First-principles data

1. Sb-doped polar orthorhombic ZrO$_{2}$ (Pca2₁) with Sb on 12.5% of cation sites and charge-compensating vacancies on 3.12% of O sites, 0 GPa, Zr$_{28}$Sb$_{4}$O$_{62}$ quasirandom supercell, single configuration, single domain, 1-axis on the long axis, 3-axis on the polarization vector as defined from cubic fluorite: DFT (PBEsol) (remark: not checked against measurements; uncertain, as one strain is very soft) d31 piezoelectric coefficient -5.3 pm/V, d32 piezoelectric coefficient -3.8 pm/V, d15 piezoelectric coefficient -13.8 pm/V, d24 piezoelectric coefficient 10.7 pm/V
2. Pca2₁ HfO$_{2}$ with Sc on 9.38% and P on 9.38% of the cation sites, 0 GPa, Hf$_{26}$Sc$_{3}$P$_{3}$O$_{64}$ quasirandom supercell, single configuration, single domain, 1-axis on the long axis, 3-axis on the polarization vector as defined from cubic fluorite: DFT (PBEsol) (remark: not checked against measurements) d31 piezoelectric coefficient -4.9 pm/V, d32 piezoelectric coefficient -4.1 pm/V, d15 piezoelectric coefficient -3.3 pm/V, d24 piezoelectric coefficient 9.6 pm/V
3. wurtzite Al$_{0.75}$Sc$_{0.25}$N:Ti with 12.5% cation-site substitution and 4.17% of cation sites vacant for charge compensation, single-domain, fully relaxed Al$_{28}$Sc$_{12}$Ti$_{6}$N$_{48}$ supercell, one special quasi-random structure: DFT (PBEsol) (remark: the same calculation in r2SCAN+rVV10 missed its lab check; uncertain, as one strain is very soft) d31 piezoelectric coefficient -32.5 pm/V, d15 piezoelectric coefficient -1.2 pm/V
4. polar orthorhombic (Pca21) Hf0.5Zr0.5O2 with La on 12.5% of the cation sites, Si on 6.25% of the cation sites and compensating vacancies on 3.12% of the O sites, stress-free, one quasi-random Hf13Zr13La4Si2O62 cell, single domain, axis 1 the long one and 3 along the polarization as counted from fluorite: HSE06 hybrid DFT (remark: not checked against measurements; the polar phase is strongly distorted) d31 piezoelectric coefficient -4.5 pm/V, d32 piezoelectric coefficient -2.5 pm/V, d15 piezoelectric coefficient -3.6 pm/V, d24 piezoelectric coefficient 8.6 pm/V